With PBEsol+DMFT, we obtain for Sc2Pd4ZnIn [R-3m] a largest lasting moment of a d shell in the paramagnet of 0.007 μB and a largest instantaneous moment of a d shell of 0.676 μB. With PBEsol, we obtain for AlMn3B4 [Pmmm] a density of states within about 0.4 eV of the Fermi level of 0.515 states/eV per atom, a spin polarisation near the Fermi level of 13.06 % and a largest spin moment on one atom of 1.578 μB. Calculations on Al6CuPt3(11-20) [P3m1] (6.3 Å thick layer) with PET-OMAD-S (machine-learned potential) yield a surface energy of 1.40 J/m². Calculations on PbSnGe4Si10 [Amm2] with optB88-vdW (remark: doubtful) yield a mean electron mass of 0.13 electron masses.